Simulation summary

CuMgKS2 (space group P2/c), neutral copper on the magnesium site, 40-atom cell, from the pure elements by DFT-PBEsol (remark: doubtful: it relaxed to a cell whose proportions differ from the given one's by over 8%) -> energy of formation 2.7 eV
PdAuAgCu (space group P4mm) by DFT-PBEsol -> electronic DOS in a window of about ±0.4 eV centered on the Fermi energy 0.349 states/eV per atom
AlK3O3 (space group C2/m), neutral aluminum monovacancy, 28-atom cell by TASK -> total spin moment ms of the cell 3 μ_B, maximum local spin moment 0.786 μ_B
VMo4 (space group C2/m), (010) surface, 8.7 Å film by DFT-HSE06 -> theoretical VBM–CBM gap 0.0 eV
SrMg2Pt (space group Cmcm), (001) surface, 12.2 Å film by vdW-DF-C09 (remark: doubtful: it includes the strain energy of another functional's geometry) -> γ_surf 1.0 J m-2
NbTi2Si6(001) (space group C222), 6.6 Å film by DFT (LDA) (remark: doubtful: it includes the strain energy of another functional's geometry) -> γ_surf 2.3 J m-2
ReNaF6(001) (space group Fm-3m), 12.6 Å film by DFT-PBEsol -> theoretical VBM–CBM gap 0.0 eV
Cu2NiRh (space group R-3m) by DFT-r2SCAN -> formation energy per atom 0.1 eV atom⁻¹
TiBaAs2O8 (space group P-3), nitrogen on the oxygen site (4-fold site), 1 in 24 by DFT-r2SCAN -> unit-cell edge length a 5.119 Å, unit-cell edge length c 7.634 Å, average nearest-neighbor distance at the doped site 1.755 Å, volumetric strain based on volume per atom 0.361 %
GaY6As2 (space group P-62m) by HISS -> theoretical VBM–CBM gap 0.0 eV
Pt2Ru(001) (space group I4/mmm), 11.7 Å film by HISS (remark: doubtful: it includes the strain energy of another functional's geometry) -> γ_surf 2.0 J m-2
Cd4S2TeSe (space group I-4) by DFT-PBEsol -> volume per atom 28 Å³/atom